Calculated properties

MgO3Zn2 (P3m1), P3m1 order with 17% unlike pairs
functional: GGA-PBEsol
remark: doubtful: it includes the strain energy of another functional's geometry
formation energy: -1.83 eV per atom

Sr3BVO7 (P63mc)
functional: PBE+U
formation energy: -3.01 eV per atom

FeNbO6Sn2 (P4/mmm)
functional: GGA-PBE
remark: doubtful: it includes the strain energy of another functional's geometry
formation energy: -1.61 eV per atom

AlBi2O6Ru (P4/mmm)
functional: optB88-vdW
remark: doubtful: it includes the strain energy of another functional's geometry
formation energy: -1.72 eV per atom

Ge3Ir3PtSi (Pm)
functional: GGA-PBEsol
remark: doubtful: it includes the strain energy of another functional's geometry
formation energy: -0.49 eV per atom

KCNS (Pbcm)
functional: vdW-DF
formation energy: -0.66 eV per atom
experimental value: formation enthalpy -200.2 kJ/mol (298 K)

HfTi2Ta3N6 (Pmm2)
functional: r²SCAN
remark: doubtful: it includes the strain energy of another functional's geometry
formation energy: -1.47 eV per atom

ordered SnS0.5Se0.5 (R-3m)
functional: GGA-PBEsol
formation energy: -0.45 eV per atom